When Ir(C2H4)2Cp adsorbed on Ir(111) precovered with 1.2 (Cp) per nm² (A = 1.61 nm²) is calculated with rev-vdW-DF2, the largest Ir-C bond length inside the adsorbate is 2.30 angstrom and the maximum C-C bond length within the adsorbate is 1.44 angstrom.